Calculations on Ba2NiTeO6 (R-3m) with r2SCAN+U yield a mass per unit volume of 6.61 g cm⁻³ and a formation energy ΔEcp relative to the most competing phases of -36 meV per atom.
Calculations on BeTe (beryllium telluride) (P6₃mc) with DD-r2SCANH with spin-orbit coupling yield an Eg^dir − Eg (DD-r2SCANH) of 0.84 eV.
With r2SCAN+rVV10, we obtain for Sn₂HgMgP₄ (I4̄2m) a ΔHf of -0.2 eV/atom.
With DFT-HSE06, we obtain for Rb₃BSe₃ (P6₃/m) a highest zone-centre vibrational wavenumber from HSE06, excluding the LO shift of 698 cm^-1, an IR intensity of the strongest mode (HSE06) of 1037 km/mol per formula unit, a volume-normalized sum of all IR mode intensities calculated with HSE06 of 5.06 km/mol per Å³, a fraction of the total IR intensity in the strongest line (HSE06) of 77 % and a position of the strongest IR peak (HSE06) of 698 cm^-1.
Calculations on InNb₂Ti₂ (P4/nmm) with linear response in r2SCAN yield an electron-phonon coupling strength of 0.87.
Calculations on Ni₅O₈ (R3̄m) (temperature: 300) with DFT-HSE06 (remark: without scattering by spins) yield a lattice thermal conductivity along the most conductive direction at room temperature from the Boltzmann transport equation with HSE06 of 37.57 W m⁻¹ K⁻¹, a mean lattice contribution to the thermal conductivity at room temperature with all elements monoisotopic (Boltzmann equation, HSE06) of 30.07 W m⁻¹ K⁻¹, a lattice thermal conductivity κa at room temperature (Boltzmann transport, HSE06 hybrid functional) of 37.57 W m⁻¹ K⁻¹, a HSE06 phonon thermal conductivity in the b direction at room temperature from Boltzmann transport theory of 37.57 W m⁻¹ K⁻¹ and a lattice part of the thermal conductivity parallel to c at room temperature (Boltzmann transport theory, HSE06 hybrid DFT) of 11.95 W m⁻¹ K⁻¹.
With DFT-r2SCAN, we obtain for Hf₄SrBa₃O₁₂ (Im3̄m) a high-frequency dielectric constant of 4.27, a lowest zone-center optical phonon frequency of -37 cm^-1 and a maximum zone-center phonon frequency with LO-TO splitting of 800 cm^-1.
With DFT-r2SCAN, we obtain for GeSiO₄ (Cmmm) a r2SCAN-calculated ε_inf of 3.61.
With r2SCAN+rVV10, we obtain for the (001) CuAsTeSe surface (Pnma) a surface energy σ of 0.1 J m⁻².
With DFT-HSE06, we obtain for BiLaTe₃ (R3m) a calculated smallest direct band-gap energy Eg,dir of 1.28 eV.
With r2SCAN+rVV10, we obtain for Cd7SiAs6 (P213) a mean atomic volume of 24 Å^3/atom.
Calculations on InSiS3 (P-31m) with r2SCAN+rVV10 yield a mean atomic volume of 22 Å^3/atom.
With DFT-HSE06, we obtain for Na₂N₂O₃ (P1̄) a calculated energy band gap of 4.2 eV.
With DFT-HSE06, we obtain for LiAlSi7As2 (P3m1) a calculated smallest direct band-gap energy Eg,dir of 0.50 eV.
With DFT-r2SCAN, we obtain for the (10-17) surface of AgZn3 (R-3m) a surface energy σ of 0.8 J m⁻².
With isotropic Eliashberg theory in r2SCAN, we obtain for Tc₄MoSi₃ (I4/mcm) (spin-orbit: if heavy) a Tc (isotropic Migdal–Eliashberg) of 13.9 K.
Calculations on GaNaRb₄P₂ (Ibam) with DFT-PBEsol yield a magnetic moment of 0.0 Bohr magnetons per atom.
Calculations on WIr2 (Cmcm) with DFT-r2SCAN yield a shear modulus of 206 GPa and a Young's modulus of 522 GPa.
With AMSET without the carriers' screening of phonons (r2SCAN's bands fitted to HSE06's, with spin-orbit coupling), we obtain for In₂HgTe₄ (R3) (temperature: 600, bands: hse06, carriers: holes, doping: 19) a hole mobility at 600 K (AMSET) of 10 cm²/(V s), an AMSET hole mobility along the second-best axis at 600 K of 7 cm²/(V s), a fraction of hole scattering due to polar phonons in the pure crystal at 600 K of 92 %, a polar optical phonon scattering rate of holes in the pure crystal at 600 K of 188.1 per ps, a hole mobility at p = 10¹⁹ cm⁻³ and 600 K (AMSET) of 9 cm²/(V s) and an AMSET electrical conductivity at 600 K for a hole concentration of 10¹⁹ cm⁻³ of 14 S/cm.
With DFT-PBEsol, we obtain for ZnScHo (Pnma) a mean atomic volume of 22 Å^3/atom.
With DFT-r2SCAN, we obtain for WSi₂N₄ (P6̄m2) a mean atomic volume of 11 Å^3/atom.
With r2SCAN+rVV10, we obtain for ZnCd₂O₃ (Imm2) a shear modulus of 20 GPa and a Young's modulus of 56 GPa.
With DFT-r2SCAN, we obtain for InAgSr₂P₂H₂ (Pccm) a mean atomic volume of 20 Å^3/atom.
Calculations on SnAuLi (P6₃/mmc) with r2SCAN, from the optical spectrum yield a Drude plasma frequency of 6.49 eV.